Computed values

When the complex formed by an Y-on-La substitution and a Sr-on-La substitution (Y_{La}–Sr_{La}) in hexagonal La2O3 (charge 0, spin 1/2, about C1 symmetry, nucleus: La with 7 O at 2.37 to 2.76 Å, 4.42 Å from the atom with the most spin) is calculated with r2SCAN on HSE06 geometries (remark: a lower, rearranged state exists; the isotropic part lacks core polarization), the isotropic ¹³⁹La hyperfine coupling a is 10.6 MHz and the axial ¹³⁹La hyperfine coupling b (A∥ = a + 2b) is 7.69 MHz.